First-principles data

formula, space group, system, method, result, expt.
ordered Sn₀.₇₅Ge₀.₂₅O₂, P2/m, "Ga_Sn center (site 2 of 2), 1 in 6", DFT (PBEsol), a 4.660 Å; b-axis length 3.111 Å; lattice constant c 9.359 Å; mean dopant–neighbour distance over the 6 closest atoms 1.990 Å; relative change in mean atomic volume -1.664 %, -
C2Si, P3m1, -, r2SCAN meta-GGA, a 2.930 Å; lattice constant c 7.176 Å; density 3.244 g/cc; average nearest-neighbor distance ⟨dNN⟩ 1.720 Å; shortest nearest-neighbor distance 1.540 Å, -
Hf₂ZrSe₆, C2/m, -, r2SCAN+D3(BJ), a 13.99 Å; b-axis length 3.765 Å; lattice constant c 8.990 Å, -
VO₂, -, "(100) film, about 11 Å thick", DFT (PBEsol), a 2.816 Å; b-axis length 4.554 Å; average nearest-neighbor distance ⟨dNN⟩ 1.844 Å; out-of-plane distance between the outermost atoms 11.00 Å, -
ZrMo₃Se₃Te₅, Pm, -, PBE+D3(BJ), a 6.391 Å; b-axis length 3.361 Å; lattice constant c 13.05 Å; density 7.476 g/cc; average nearest-neighbor distance ⟨dNN⟩ 2.647 Å; angle β between the conventional lattice vectors a and c 96.41 °, -
ordered AlAs₀.₅P₀.₅, P4̄m2, -, DFT (PBE), a 3.975 Å; lattice constant c 5.623 Å, -
Bi₂Sb₂S₃Te₃, Cm, -, PBE+D3(BJ), a 15.09 Å; b-axis length 4.068 Å; lattice constant c 9.120 Å; density 6.785 g/cc; average nearest-neighbor distance ⟨dNN⟩ 2.725 Å; angle β between the conventional lattice vectors a and c 94.06 °, -
graphite (C), P63/mmc, -, rVV10, a 2.470 Å; density 2.232 g/cc; average nearest-neighbor distance ⟨dNN⟩ 1.426 Å; average spacing between adjacent layers 3.382 Å, "a = 2.456, c = 6.706 Å (graphite), density = 3.52 g/cm³ (hexagonal diamond (lonsdaleite, 2H), theoretical density from lattice constants)"